DFT results

| Compound | Space group | System | Theory | Remark | Result |
|---|---|---|---|---|---|
| NiC3P4 | I-42m | at 4 GPa | DFT-PBE | doubtful | DOS within ~0.2 eV of EF 0.043 states/eV per atom |
| Ga3NPSb | P3m1 | - | LAK | - | DOS within ~0.2 eV of EF 0.149 states/eV per atom |
| CoTiO2Br2 | - | sheet, -2% in-plane uniaxial strain perpendicular to the shortest lattice vector | DFT (LDA) | doubtful | DOS within ~0.2 eV of EF 0.506 states/eV per atom; spin polarization near EF -94.23 % |
| SrLi2Ga | R-3m | - | DFT-PBEsol | - | DOS within ~0.2 eV of EF 0.588 states/eV per atom; ⟨vF⟩ 4.057 10⁵ m/s |
| ordered GaTe0.5S0.5 | P4/mmm, tetragonal | external pressure of 1 GPa | DFT-PBEsol | - | DOS within ~0.2 eV of EF 0.312 states/eV per atom; ⟨vF⟩ 9.562 10⁵ m/s |
| Zn2Ga2C3 | R3m, rhombohedral | with the lattice vectors of Zn2Sn2C3 | DFT-PBEsol | - | DOS within ~0.2 eV of EF 0.554 states/eV per atom |
| GePbCSn | P3m1, trigonal | - | DFT (r2SCAN) | - | DOS within ~0.2 eV of EF 0.228 states/eV per atom |
| MoCoSi | F-43m, cubic | biaxially strained by -2% in the (001) plane | DFT-PBE | - | DOS within ~0.2 eV of EF 1.215 states/eV per atom; ⟨vF⟩ 1.976 10⁵ m/s; spin polarization near EF 45.58 %; largest single-site spin moment (m_max) 0.466 μ_B |